First-principles data

bixbyite indium oxide (Ia-3, No. 206), Zr-F pair (Zr(In)–F(i)), charge +1, spin 1/2, on the In site with 6 O at a mean 2.19 Å, about C1 symmetry, nucleus: In with 6 O at 2.09 to 2.23 Å, 2.13 Å from the atom with the most spin / HSE06 hybrid DFT (remark: a lower, rearranged state exists) / indium-115 quadrupole coupling constant eQV_zz/h: 138 MHz / asymmetry parameter η: 0.59 / N↑ − N↓ in the atom's Voronoi cell: -0.005 electrons / s-projected spin magnetization within the atom's PAW sphere: -0.004 electrons / local p-channel spin population (PAW-sphere projection): -0.007 electrons